[r2SCAN+rVV10] shorted metal-ferroelectric-metal structure of Pca2_1 Hf₀.₅Zr₀.₅O₂(001) with N-terminated TiN(111) as top and bottom electrodes, 8 cation planes thick, ordered alloy, rock-salt TiN strained to fit the film, abrupt single-domain model, polarization counted from cubic fluorite, with 1 O added for each outermost cation at its top interface, at the top electrode (remark: this method missed its lab check; an electrode reconstructed; sensitive to spin; includes any change in the interface's bonding): change in the electron barrier on polarization switching (pointing away from the electrode minus toward it) = 1.54 eV, effective screening length = 0.117 Å
[LDA on r2SCAN+rVV10 geometries] shorted metal-ferroelectric-metal structure of Pca2_1 ZrO₂(001) with Ti-terminated TiN(111) as top and bottom electrodes, 8 cation planes thick, rock-salt TiN strained to fit the film, abrupt single-domain model, polarization counted from cubic fluorite, with 1/2 H added for each outermost cation at its top interface, at the top electrode (remark: the same calculation in r2SCAN+rVV10 missed its lab check; a band edge is near the Fermi level in r2SCAN+rVV10, so carriers may spill into the film; electrons in the film probably pin an interface's barrier; includes any change in the interface's bonding): change in the electron barrier on polarization switching (pointing away from the electrode minus toward it) = 0.09 eV
[RPBE on r2SCAN+rVV10 geometries] metal-ferroelectric-metal stack of (111)-oriented Pca2_1 Hf₀.₅Zr₀.₅O₂ and Pt(111) electrodes at zero bias, 6 cation planes thick, ordered alloy, fcc Pt strained to fit the film, abrupt single-domain model, polarization counted from cubic fluorite, with 1/2 O added and 1/2 H added for each outermost cation at its top interface, at the top electrode (remark: the same calculation in r2SCAN+rVV10 missed its lab check; an electrode reconstructed; includes any change in the interface's bonding): change in the electron barrier on polarization switching (pointing away from the electrode minus toward it) = 0.16 eV
[RPBE on r2SCAN+rVV10 geometries] ferroelectric orthorhombic (Pca2_1) Hf₀.₅Zr₀.₅O₂(001) sandwiched between RuAl(110) electrodes under short-circuit conditions, 8 cation planes thick, ordered alloy, CsCl-type RuAl strained to fit the film, abrupt single-domain model, polarization counted from cubic fluorite, with 1/2 O removed and 1/2 N added for each outermost cation at its top interface, at the top electrode (remark: the same calculation in r2SCAN+rVV10 missed its lab check; includes any change in the interface's bonding): change in the electron barrier on polarization switching (pointing away from the electrode minus toward it) = -0.03 eV